Simulation summary

Compound	Symmetry	Case	Method	Remark	Result
the reaction CH3F* → CH3* + F* on Ni/Si-terminated NiSi(010) (axes b < a < c)	-	-	rev-vdW-DF2	a structure isn't fully relaxed	C-F bond length in the transition state (breaking bond) 1.87 Å; ν_imag of the transition state (magnitude, slab frozen) 384 1/cm; q_Bader(ads) at the TS -0.43 e; ΔZPE‡ (forward) -0.09 eV
the aqueous oxidation of the Si-Ge bond of Si(OH)3-GeH3 (a cluster model of SiGe) by H2O2 with HF	-	3 further explicit waters, etchant at 1 mol/L, its parts already together, multistep oxidation	ωB97M-V/C-PCM//B3LYP-D4	this method missed its lab check; the change with temperature is unreliable; ωB97M-V's barriers for Ge and SiGe are far above those from measured etch rates	lg(k/s⁻¹) per bond from Eyring theory at 80 °C and c(preassociated etchant) = 1 mol/L -4.3
elemental silicon	-	B_Si-C_i associate, spin magnetic moments of 0 and 1 μB in charge states +1 and 0, respectively	HSE06 hybrid DFT	such values missed their lab check	ΔE_rel at q = +1, initial geometry q = 0 0.16 eV
amorphous 5:1:3 indium-gallium-zinc oxide	-	O atom (bonded to 2 In and 2 Zn; 3.09 Å from the defect) at interstitial H (charge -1; as a hydroxyl; nearest metals In at 2.3 Å, Zn at 2.5 Å, In at 2.5 Å, In at 2.7 Å and Zn at 3.0 Å)	r2SCAN meta-GGA	such values missed their lab check; a learned potential made the glass; metals trap two of the electrons, and in HSE06 such forms are almost never as stable as charge +1; includes a lasting rearrangement of the glass	NQCC C_Q for ¹⁷O -1.25 MHz; η_Q 0.41
amorphous 2:1:1 indium-gallium-zinc oxide	-	O atom (bonded to 2 In and 1 Ga; 2.75 Å from the defect) at an O vacancy with one H 2.3 Å away (charge -1; as H on metal; the missing O was bonded to 1 In, 1 Ga and 1 Zn; the metals nearest to the vacant site are Ga at 1.6 Å, In at 1.8 Å, Zn at 2.6 Å, Zn at 2.9 Å and Ga at 3.4 Å)	LAK on r2SCAN geometries	such values missed their lab check; a learned potential made the glass; metals trap two of the electrons, and in HSE06 such forms are almost never as stable as charge +1	NQCC C_Q for ¹⁷O 5.06 MHz
diamond-cubic Ge	Fd-3m	Bi on Ge's site next to interstitial H, at the measured lattice, charge 0, C3v symmetry, local vibrational mode: the 2nd highest of 2, a bend or wag of H across its bond to Ge, 2-fold degenerate	RPBE	the cell may be too small	harmonic frequency calculated in the 64-atom host supercell with one k-point 712 1/cm
reaction Ti(N(CH3)2)2Cl2* → Ti(N(CH3)2)Cl2* + N(CH3)2* on Si-terminated C49-TiSi2(021) (axes a < c < b)	-	-	rev-vdW-DF2	this method puts whole depositions too far uphill	energy of reaction with all species adsorbed separately -0.36 eV
wurtzite GaN	P63mc	Cd on Ga's site next to interstitial Be, charge +1, atom: N with 1 Be at 1.60 Å, 3 Ga at 1.98 Å and 1 Cd at 2.30 Å, 1.6 Å from the defect	r2SCAN meta-GGA	-	QTAIM atomic charge of N in the ground state -1.84 e; N Bader charge variation ΔQ with respect to the perfect lattice -0.23 e
tetragonal strontium titanium oxide	I4/mcm	Co_Ti defect, spin magnetic moments of 2 and 1 μB in charge states +1 and 0, respectively	r2SCAN meta-GGA	the same atoms are lower as another defect; the spin is unsure; depends on the cell's size; may include a distortion of the host itself; such barriers missed their lab check, and real ones can be far lower	classical hole capture barrier at charge 0 from the configuration coordinate diagram 0.08 eV
amorphous 3:2:1 indium-gallium-zinc oxide	-	O atom (bonded to 2 In and 1 Zn; to 2 In and 2 Zn without the defect; 2.70 Å from the defect) at an O vacancy (charge 0; the missing O was bonded to 1 In, 1 Ga and 2 Zn; nearest metals Ga at 1.7 Å, Zn at 2.0 Å, In at 2.4 Å, Zn at 2.5 Å and Ga at 3.2 Å)	r2SCAN meta-GGA	not checked against measurements; a learned potential made the glass; with the core hole its sign may differ	O 1s XPS binding energy shift (initial-state approximation) referenced to the mean of all O sites in the defect-free film -0.27 eV; O 1s BE shift (initial state only, same atom, defective minus pristine) -0.14 eV
amorphous 1:1:4 indium-gallium-zinc oxide	-	Ga atom (bonded to 5 O; to 4 O without the defect; 2.71 Å from the defect) at interstitial H (charge +1; as a hydroxyl; nearest metals Zn at 2.3 Å, Ga at 2.6 Å, Ga at 2.7 Å, In at 2.9 Å and Zn at 2.9 Å)	r2SCAN meta-GGA	such values missed their lab check; a learned potential made the glass	C_Q (e²qQ/h) of ⁷¹Ga 26.7 MHz; η_Q 0.43
uncovered (111) face of copper	-	C atom (bonded to 3 H and O; one of 3 alike) of intact adsorbed Si(nPr)(OMe)3, surface concentration Γ = 0.67 nm⁻²	RPBE ΔSCF on r2SCAN+rVV10 geometries	not checked against measurements	core-level C 1s binding-energy shift (relative to C bonded to 3 H and O in gaseous Si(nPr)(OMe)3, a mean over 3 such atoms, after adding the adsorbate-free surface's work function) -0.90 eV
monolayer of MoS2	-	one impact of a neutral 50 eV Ar atom, incident at 55° from the normal, on a line that passes 1.18 Å from S at the top and 1.53 Å from S at the top, slab at 0 K	r2SCAN molecular dynamics	one trajectory, not a mean	total kinetic energy of the atoms remaining at the end of the 701 fs trajectory 6.42 eV; potential energy change at the end of the simulation (701 fs) 7.47 eV; E_diss (damping into the surrounding solid, end of the 701 fs run) 5.40 eV
β-Si3N4(0001) with NH2 and NH coverages of 6.0 and 6.0 nm⁻²	-	etch step (*N)2(*NH)Zr(NH2) + HF(g) + H2O(g) → (*N)2(*NH)ZrF + H2O(g) + NH3(g) (HF replacing NH2, with H2O as the proton's relay; Zr in place of the reacting Si atom; the site also has a dative bond to *NH), computational cell spanning 1.50 nm² in the surface plane	rev-vdW-DF2//r2SCAN+rVV10	not checked against measurements	energy of the separated products relative to the separated reactants -1.38 eV; ΔE (separated reactants → adsorbed products) -2.31 eV; ΔE_des for removal of both gas-phase products 0.93 eV
W(CH3)6(a) → W(CH2)(CH3)5(a) + H(a) on Si-terminated t-WSi2(112) predosed to a coverage of 6.4 Cl atoms/nm²	-	1.24 nm² of surface per periodic cell	harmonic transition-state theory on optB88-vdW//rev-vdW-DF2	the same calculation in rev-vdW-DF2 missed its lab check on clean surfaces' barriers; the layer has a lower arrangement that the search missed; the surface itself rearranges; the layer rearranges into a higher form than its reference, and a lower one may exist; may include a further rebuilding of the surface; only an estimate, as no saddle converged; may be too fast, as any rise to the separated fragments isn't counted	common logarithm of the reaction probability per surface collision from the gas phase at 300 °C, layer blocking not included -8.8
AlN(0001) with 3/4 ML of F (1 ML = one per top-layer Al atom)	-	surface Al atom (bonded to F and 3 N; 1.7 Å below the adsorbate-free surface's top heavy atom; one of 2 alike) beside intact adsorbed WF6, surface concentration Γ = 1.00 nm⁻²	r2SCAN ΔSCF on r2SCAN+rVV10 geometries	its lab check passed, but had no case like this; the slab has an unscreened polarization field; a bond of the surface opens	Al 2p3/2 XPS shift due to final-state effects, measured from the substrate's own peak 0.43 eV